[HSE] Ba2 Ir1 Mn1 O6 (No. 225): computed E_gap = 0.8 eV
[HSE] C8H7Br3N2O3 (No. 2): computed E_gap = 4.1 eV
[r2SCAN+rVV10] ordered PbTe0.75S0.25 (No. 123): computed E_gap = 0.4 eV
[HSE] B1 F5 Sn1 (No. 9): computed E_gap = 5.9 eV
[HSE] Mn1 O6 Ta2 (No. 60): computed E_gap = 4.1 eV
[r²SCAN] Au1 Ga2 Y2 (No. 12): computed E_gap = 0.0 eV
[HSE] KTaP2O6(P2O7) (P212121): computed E_gap = 5.5 eV
[HSE] Li7 Np1 O6 (No. 146): computed E_gap = 3.3 eV
[r2SCAN+rVV10] C5H7N11O6 (No. 2): computed E_gap = 1.9 eV
[HSE] C12H14CoN4O5Se2 (No. 2): computed E_gap = 2.3 eV
[HSE] C10H6CoN6NaO8 (P-1): computed E_gap = 3.7 eV
[HSE] Ba1 F1 S2 Sb1 (No. 2): computed E_gap = 2.5 eV